a Ga dangling bond (backed by two As and one O) near the interface of Al2O3 on Ga-terminated GaAs(001), 0.8 Å into the GaAs from interface 1, the upper cation-terminated (001) face of GaAs against Al2O3, total charge 0, reaction: among the atoms of Ga-H + H′2, a step that breaks Al-H and H-H and forms Ga-H and H-H by hybrid DFT (HSE06) (remark: one path at one site in one model; not checked against measurements) -> energy of the final state with respect to the neutral passivated site alone and a free H2 molecule 0.71 eV
a Ge dangling bond (backed by two Si and one Ge) near the interface of SiO2 on relaxed Si0.25Ge0.75(001), 0.9 Å into the Si0.25Ge0.75 from interface 1, total charge 0, reaction: Ge-H + H′2 → Ge-H′ + HH′ by RPBE (remark: one path at one site in one model; the products have a lower arrangement; the same calculation in HSE06 missed its lab check) -> energy of the final state with respect to the neutral passivated site alone and a free H2 molecule 1.02 eV